DFT results

an NbOI2-type monolayer of NbOBr2, at +4% strain along the halogen-bridged axis with the other axis held, in a form with no polar shift, on the polar form's lattice / r2SCAN meta-GGA (remark: not checked against measurements) / relative energy vs. the polar state 43.39 meV per 8-atom cell